First-principles data

2H-AlN, carbon dopant on a nitrogen site (C_N), charge +1, spin 1, about C1 symmetry, nucleus: Al with 3 N at 1.84 to 1.87 Å and 1 C at 2.04 Å, 2.04 Å from the atom with the most spin
functional: HSE06
remark: the isotropic part lacks core polarization
²⁷Al principal hyperfine constant A_ii (smallest in magnitude): 3.80 MHz
intermediate-magnitude principal component of A(²⁷Al): -15.5 MHz
principal ²⁷Al hyperfine coupling of largest magnitude: -16.0 MHz

alpha-Al2O3 in R-3c, interstitial oxygen (O_i), charge +1, spin 1/2, about C1 symmetry, nucleus: Al with 6 O at 1.75 to 1.94 Å, 1.76 Å from the atom with the most spin
functional: HSE06
remark: the isotropic part lacks core polarization
²⁷Al principal hyperfine constant A_ii (smallest in magnitude): -19.7 MHz
intermediate-magnitude principal component of A(²⁷Al): -23.8 MHz
principal ²⁷Al hyperfine coupling of largest magnitude: -24.0 MHz